Calculated properties

SbAsP2 (Cm) (at 300 K) was studied in r2SCAN+rVV10, where its lattice thermal conductivity (κl) along [100] equals 2.6 W/(m·K), its LTC along the b-axis equals 23 W/(m·K) and its c-axis lattice thermal conductivity equals 5.3 W/(m·K).